RuO2 (space group P42/mnm), rutile-type structure, in shear on (110) along [001], other stresses relaxed
functional: r²SCAN
remark: run without spin, though a magnetic state lies lower at the highest stress
Ru-O bond length (most elongated bond of this type) under a shear strain of 0%: 1.934 Å
Ru-O bond length (most elongated bond of this type) under a shear strain of 1.4%: 1.935 Å
Ru-O bond length (most elongated bond of this type) under a shear strain of 3.5%: 1.936 Å
Ru-O bond length (most elongated bond of this type) under a shear strain of 7%: 1.942 Å
Ru-O bond length (most elongated bond of this type) under a shear strain of 10.5%: 1.953 Å
Ru-O bond length (most elongated bond of this type) under a shear strain of 14%: 1.968 Å